1. diamond cubic Si in Fd-3m, Zn on Si's site next to interstitial Co, charge -1, spin 1, about C3v symmetry, nucleus: Si with 4 Si at 2.34 to 2.39 Å and 1 Co at 2.48 Å, 2.48 Å from the atom with the most spin, mean of 3 alike: DD-PBE0 on HSE06 geometries (remark: the isotropic part lacks core polarization) ²⁹Si isotropic hyperfine coupling constant -3.45 MHz, anisotropic ²⁹Si hyperfine constant b (A∥ = a + 2b) -0.75 MHz
2. 4H-silicon carbide, pair made of a vanadium dopant on a silicon site and a boron dopant on a silicon site, 4H polytype, charge -1, spin 1/2, on the hexagonal site of Si and the quasi-cubic site of Si, about C1 symmetry, nucleus: Si with 4 C at 1.85 to 1.89 Å, 3.11 Å from the atom with the most spin: r2SCAN on HSE06 geometries (remark: the isotropic part lacks core polarization) ²⁹Si isotropic hyperfine coupling constant -40.0 MHz, anisotropic ²⁹Si hyperfine constant b (A∥ = a + 2b) -2.05 MHz